Calculated properties

| compound | symmetry | case | functional | remark | formation enthalpy [eV atom⁻¹] | experiment |
|---|---|---|---|---|---|---|
| cubic K2SiF6 | Fm-3m | - | LDA | - | -3.4 | formation enthalpy -2956 kJ/mol (298 K) |
| AgNbO3 | R-3c | - | PBEsol | - | -1.4 | - |
| ZrSnS4 | P2/m | sheet, 1 layer | LDA | doubtful: it includes the strain energy of another functional's geometry | -1.0 | - |
| Cs6InAs3 | P21/m | - | r²SCAN | - | -0.6 | - |
| Pb2ZrTiO6 | I4mm | - | r²SCAN | doubtful: it includes the strain energy of another functional's geometry | -2.7 | - |
| CdHgSeTe | P3m1 | - | SevenNet-l3i5 (machine-learned potential) | - | -0.3 | - |
| MnP-type WP | - | - | PBEsol | - | -0.5 | - |
| Pd3PtSe4S4 | P-1 | - | MACE-MPA-0 (machine-learned potential) | doubtful: it relaxed to a cell whose proportions differ from the given one's by over 8% | -0.3 | - |